WC gives PdAu$_6$In (Fmmm) a density of states within about 0.4 eV of the Fermi level of 0.340 states/eV per atom.
HISS predicts that a Ta$_{Zr}$ center in FeB-type ZrGe (1 in 16) (remark: doubtful: the average over energy may be far from the value at the Fermi level itself, and can even change the other way) has a density of states within about 0.4 eV of the Fermi level of 0.227 states/eV per atom.
r2SCAN+SOC predicts that a neutral V$_{In}$ center in SrInSn$_4$ (Immm) (24-atom cell) has a density of states within about 0.4 eV of the Fermi level of 0.387 states/eV per atom.
PBEsol gives a neutral Al$_{i}$ center in Ti$_2$Al$_5$ (I4/mmm) (35-atom cell) a density of states within about 0.4 eV of the Fermi level of 0.641 states/eV per atom.
vdW-DF3-opt2 predicts that TiNi$_4$ (I4/m) has a density of states within about 0.4 eV of the Fermi level of 1.235 states/eV per atom.
HSE06 gives a neutral V$_{Sr}$ center in SrAg$_6$As$_2$ (P4/mmm) (36-atom cell) a density of states within about 0.4 eV of the Fermi level of 0.285 states/eV per atom.
PBEsol gives a neutral V$_{Co}$ center (8-fold site) in Fe$_4$Co$_3$Ni (Pmmm) (32-atom cell) a density of states within about 0.4 eV of the Fermi level of 0.946 states/eV per atom, a spin polarisation near the Fermi level of -66.15 %, a net spin moment of the cell of 65.2 μB and a largest spin moment on one atom of 2.789 μB.
HSE06+D3(BJ) predicts that a Ge$_{Se}$ center (site 1 of 4) in 6R-TaSe$_2$ (1 in 16) (remark: doubtful: the cells may differ in a second way, such as a distortion that only some of them made, so their differences needn't come from the stated change) has a density of states within about 0.4 eV of the Fermi level of 0.368 states/eV per atom.
HSE06 gives Cu$_5$Al$_4$ (I4/mmm) a density of states within about 0.4 eV of the Fermi level of 0.239 states/eV per atom.
r2SCAN predicts that a neutral Mg$_{i}$ center in BaMg$_4$In$_8$ (C2/m) (26-atom cell) (remark: doubtful) has a density of states within about 0.4 eV of the Fermi level of 0.363 states/eV per atom.
HSE06 predicts that HgGeTe (P3m1) has a density of states within about 0.4 eV of the Fermi level of 0.107 states/eV per atom.
PBEsol gives a Li$_{Ru}$ center in Ru$_2$Al$_3$ (I4/mmm) (5.56% Li) a density of states within about 0.4 eV of the Fermi level of 0.316 states/eV per atom.
HSE06 predicts that a neutral Ni$_{Au}$ center (14-fold site) in BaNi$_4$Au$_8$ (I4/mmm) (26-atom cell) has a density of states within about 0.4 eV of the Fermi level of 0.456 states/eV per atom.
r2SCAN gives a Nb$_{Ti}$ center (next to 2 Co, 4 Cu and 8 Ti) in Ti$_2$CoCu (P4mm) (1 in 16) a density of states within about 0.4 eV of the Fermi level of 0.804 states/eV per atom, a spin polarisation near the Fermi level of -25.52 %, a net spin moment of the cell of 7.917 μB and a largest spin moment on one atom of 1.456 μB.
r2SCAN-L predicts that a neutral Vac$_{Ti}$ center (site 1 of 2) in Ti$_6$VMoC$_4$ (R3m) (24-atom cell) has a density of states within about 0.4 eV of the Fermi level of 0.656 states/eV per atom.
r2SCAN gives a neutral Cu interstitial in Ge3BiGaTe6 (Cm) (33-atom cell) a density of states within about 0.4 eV of the Fermi level of 0.293 states/eV per atom.
r2SCAN+SOC predicts that a neutral N interstitial in NbAu2Zn3 (P4/mmm) (24-atom cell) has a density of states within about 0.4 eV of the Fermi level of 0.385 states/eV per atom.
PBEsol predicts that a neutral V$_{Sr}$ center in SrAlSi$_2$ (P-3m1) (32-atom cell) has a density of states within about 0.4 eV of the Fermi level of 0.282 states/eV per atom.
SOGGA11 predicts that a Ge$_{C}$ center (next to 6 V) in NbVC (P3m1) (1 in 12) has a density of states within about 0.4 eV of the Fermi level of 0.675 states/eV per atom.
rVV10 predicts that Sb at the S position (site 6 of 8) in S8Ta2VW (No. 156) (1 in 24) has a density of states within about 0.4 eV of the Fermi level of 0.594 states/eV per atom, a spin polarisation near the Fermi level of -8.06 %, a net spin moment of the cell of 2.969 μB and a largest spin moment on one atom of 0.879 μB.
r2SCAN+D3(BJ) gives Ta4MoSe10 (Cm) a density of states within about 0.4 eV of the Fermi level of 0.521 states/eV per atom.
LDA gives a Cd$_{Sn}$ center (site 2 of 5) in Y$_2$Rh$_3$Sn$_5$ (Cmc2$_1$) (5% Cd) a density of states within about 0.4 eV of the Fermi level of 0.465 states/eV per atom.
PBEsol predicts that Mg2InN (R-3m) (remark: doubtful) has a density of states within about 0.4 eV of the Fermi level of 0.240 states/eV per atom.
BEEF-vdW predicts that TaPd$_9$Zn$_2$ (P4/mmm) has a density of states within about 0.4 eV of the Fermi level of 0.709 states/eV per atom.
PBEsol gives Nb2PtGa3 (P63/mmc) a density of states within about 0.4 eV of the Fermi level of 0.374 states/eV per atom.
HSE06 predicts that Pt6Ga8Si (R-3) has a density of states within about 0.4 eV of the Fermi level of 0.175 states/eV per atom.
LDA gives a neutral N$_{i}$ center in Zr$_6$FeGa$_2$ (P-62m) (27-atom cell) a density of states within about 0.4 eV of the Fermi level of 0.997 states/eV per atom.
PBEsol gives TaNb3W4 (I4mm) a density of states within about 0.4 eV of the Fermi level of 0.656 states/eV per atom and an energy of mixing from NbW and TaW in the P4/nmm structure of -0.181 meV/atom.
WC predicts that tetrataenite (FeNi) has a density of states within about 0.4 eV of the Fermi level of 0.848 states/eV per atom, a spin polarisation near the Fermi level of -16.86 % and a largest spin moment on one atom of 2.519 μB. Measurements on Fe0.5Ni0.5 (alloy, Fm-3m) find an ordered moment of 2.6 μB (for Fe, neutron diffraction and magnetometry).
SCAN+rVV10 predicts that TaMoN (P4/nmm) has a density of states within about 0.4 eV of the Fermi level of 0.264 states/eV per atom.
HSE06 predicts that SrLa2Cu3Ag3 (P-62m) has a density of states within about 0.4 eV of the Fermi level of 0.524 states/eV per atom.
r2SCAN+rVV10 predicts that IrCoPbO$_6$ (P312) has a density of states within about 0.4 eV of the Fermi level of 0.590 states/eV per atom.